First-principles data

Crystal  Symmetry  Functional  Result
CuAgAl2Te4  Aem2, no. 39  DFT-PBEsol  total-energy difference E − E(ordered I-4) 35.46 meV per atom
MgCdCo2O4  Cmmm, no. 65  DFT-PBEsol  ΔHf -1.12 eV/atom